DFT results

regular Si-Si bond near the SiO2/relaxed Si0.25Ge0.75(001) interface, 0.7 Å into the Si0.25Ge0.75 from interface 2, total charge 0, reaction: Si-Si + HF → Si-F + H-Si by RPBE (remark: one path at one site in one model; an end point may not be fully relaxed; not checked against measurements) => energy of the initial state relative to the neutral site alone and HF in the gas 0.34 eV, energy of the transition state relative to the neutral site alone and HF in the gas 1.96 eV, energy of the final state relative to the neutral site alone and HF in the gas 0.44 eV